DFT results

formula, symmetry, case, functional, remark, result
C15 CaNi2, -, "Hf substitutional on Ca (HfCa), 1 in 8", DFT (PBEsol), -, density of states within about 0.4 eV of the Fermi energy 0.769 states/eV per atom
VSi2 (vanadium disilicide), P3_112, "As substitutional on Si (As_{Si}), 1 in 18", DFT-LDA, -, density of states within about 0.4 eV of the Fermi energy 0.468 states/eV per atom
Th4As3PTe4, I-42m, -, DFT (r2SCAN), -, density of states within about 0.4 eV of the Fermi energy 0.246 states/eV per atom; shear modulus (VRH average) 37.67 GPa; Hill Young's modulus E_H 97.28 GPa; VRH Poisson's ratio 0.291; polycrystalline longitudinal sound velocity 3.867 km s⁻¹; aggregate shear-wave velocity V_S 2.099 km s⁻¹
Ga3Al3N5P, P3m1, "Cd substitutional on Ga (CdGa) (site 2 of 3), 1 in 9", DFT (PBE), -, density of states within about 0.4 eV of the Fermi energy 0.034 states/eV per atom
MgAgSb (magnesium silver antimonide), I-4m2, under +1.2% of biaxial strain in the (001) plane, DFT (PBEsol), -, density of states within about 0.4 eV of the Fermi energy 0.159 states/eV per atom
CuZnO2, P3m1, "P substitutional on O (PO) (next to 3 Cu and 1 Zn), 1 in 18", DFT (PBEsol), -, density of states within about 0.4 eV of the Fermi energy 0.637 states/eV per atom
KHg2, Imma, "neutral Hg self-interstitial (Hg_{i}), 24-atom cell", DFT (r2SCAN), -, density of states within about 0.4 eV of the Fermi energy 0.440 states/eV per atom
VCrTe3, R-3, -, DFT (PBE), -, density of states within about 0.4 eV of the Fermi energy 0.717 states/eV per atom; near-E_F spin polarization 78.33 %; highest spin moment of any atom 3.160 μB
Pt5InP, P4/mmm, "Al substitutional on In (AlIn), 1 in 4", DFT (PBEsol), -, density of states within about 0.4 eV of the Fermi energy 0.256 states/eV per atom
IrPtAg2, Pmm2, -, DFT (PBEsol), doubtful, density of states within about 0.4 eV of the Fermi energy 0.822 states/eV per atom
γ-brass Au5Cd8, -, "neutral vacancy on the Au sublattice (VAu) (12-fold site), 26-atom cell", DFT (PBE), doubtful, density of states within about 0.4 eV of the Fermi energy 0.298 states/eV per atom
GaAlNP, Pmm2, -, DFT-LDA, doubtful, density of states within about 0.4 eV of the Fermi energy 0.051 states/eV per atom
HfTaSe4, -, "Cl substitutional on Se (ClSe) (next to 1 Hf and 2 Ta) in a sheet, under -3% of biaxial strain in its plane, 12.5% Cl", DFT (r2SCAN), -, density of states within about 0.4 eV of the Fermi energy 0.297 states/eV per atom
(11-20) HfAuGa surface, P-6m2, 4.5 Å film, vdW-DF2, -, density of states within about 0.4 eV of the Fermi energy 1.091 states/eV per atom
TiTaAl4, Amm2, "Pb substitutional on Al (PbAl) (site 2 of 4), 1 in 24", DFT (PBEsol), -, density of states within about 0.4 eV of the Fermi energy 0.456 states/eV per atom
eta-MgZn2, P6_3/mmc, -, DFT (r2SCAN), -, density of states within about 0.4 eV of the Fermi energy 0.246 states/eV per atom
CoCuAl2, P4/mmm, -, vdW-DF-cx, -, density of states within about 0.4 eV of the Fermi energy 0.470 states/eV per atom; highest spin moment of any atom 0.000 μB
pyrite-type palladium diselenide, -, -, DFT (r2SCAN), -, density of states within about 0.4 eV of the Fermi energy 0.545 states/eV per atom
TiPtSe2Te2, Pm, "neutral vacancy on the Se sublattice (VSe) (next to 1 Pt and 2 Ti), 24-atom cell", r2SCAN+rVV10, -, density of states within about 0.4 eV of the Fermi energy 0.316 states/eV per atom
AlCu, P6_3/mmc, "Au substitutional on Cu (AuCu), 1 in 18", DFT (PBE), doubtful, density of states within about 0.4 eV of the Fermi energy 0.234 states/eV per atom
CsCl-type LaZn, Pm-3m, "In substituting for Zn, 1 in 16", vdW-DF2, -, density of states within about 0.4 eV of the Fermi energy 0.946 states/eV per atom
TaNbN, P3m1, -, DFT (PBEsol), -, density of states within about 0.4 eV of the Fermi energy 0.420 states/eV per atom
BaTaS3, P6_3/mmc, "Nb substitutional on Ta (NbTa), 16.7% Nb", DFT (PBE), doubtful, density of states within about 0.4 eV of the Fermi energy 0.270 states/eV per atom
NiAs (nickel arsenide), Cm, "Sb substitutional on As (SbAs) (site 2 of 2), 1 in 18", DFT-LDA, -, density of states within about 0.4 eV of the Fermi energy 0.534 states/eV per atom
ZrWN2, P-6, -, DFT (PBE), -, density of states within about 0.4 eV of the Fermi energy 0.166 states/eV per atom
Nb2SSe3, P-6m2, "neutral H interstitial, 36-atom cell", GFN1-xTB (tight binding), -, density of states within about 0.4 eV of the Fermi energy 0.969 states/eV per atom
Pt6AgAu5, I4mm, -, DFT (PBEsol), doubtful, density of states within about 0.4 eV of the Fermi energy 0.793 states/eV per atom
Be2TaVB2, P-6m2, -, DFT (PBEsol), -, density of states within about 0.4 eV of the Fermi energy 0.160 states/eV per atom
Fe3NiP2, Pmn2_1, -, DFT (PBEsol), -, density of states within about 0.4 eV of the Fermi energy 0.707 states/eV per atom; near-E_F spin polarization -44.01 %; highest spin moment of any atom 1.592 μB
Si7C, Cm, -, DFT (PBEsol), -, density of states within about 0.4 eV of the Fermi energy 0.122 states/eV per atom
ZnAl3C3, R3m, -, DFT (PBEsol), doubtful, density of states within about 0.4 eV of the Fermi energy 0.387 states/eV per atom
Ta2V3Mn, R-3m, "Nb substitutional on vanadium (Nb_{V}), 1 in 12", DFT (PBEsol), -, density of states within about 0.4 eV of the Fermi energy 0.634 states/eV per atom